{"compound": "ThCs2I2Br4", "space_group": "C2/m", "method": "r2SCAN+D4", "highest zone-centre vibration of the computed cell [cm⁻¹]": 184.3, "energy of mixing from Cs2ThI6 and Cs2ThBr6 in the P-3m1 structure [meV/atom]": 2.929}
{"compound": "Al3Zn2Ag", "space_group": "P2/m", "method": "PET-OMAD-S (machine-learned potential)", "remark": "doubtful", "highest zone-centre vibration of the computed cell [cm⁻¹]": 301.4}
{"compound": "AlGa3P2As2", "space_group": "Cm", "method": "GFN1-xTB (tight binding)", "highest zone-centre vibration of the computed cell [cm⁻¹]": 380.6}
{"compound": "FeCs2F5", "space_group": "P4/mmm", "method": "r2SCAN meta-GGA", "highest zone-centre vibration of the computed cell [cm⁻¹]": 522.7, "largest spin moment on one atom [μB]": 4.122}
{"compound": "Al3Co3VNb2Li3", "space_group": "Imm2", "method": "r2SCAN meta-GGA", "highest zone-centre vibration of the computed cell [cm⁻¹]": 542.1, "energy of mixing from LiNbCoAl and LiVCoAl in the F-43m structure [meV/atom]": 8.835}
{"compound": "PdBaGe3", "space_group": "Fmm2", "method": "PET-OMat-S (machine-learned potential)", "highest zone-centre vibration of the computed cell [cm⁻¹]": 200.8}
{"compound": "Al8P3As4Sb", "space_group": "Pm", "method": "GFN1-xTB (tight binding)", "highest zone-centre vibration of the computed cell [cm⁻¹]": 428.3}
{"compound": "Ba3As3P3N8O6", "space_group": "P1", "method": "HSE06 hybrid DFT", "highest zone-centre vibration of the computed cell [cm⁻¹]": 1192, "energy of mixing from Ba3P6N8O6 and Ba3As6N8O6 in the P-3 structure [meV/atom]": -0.815}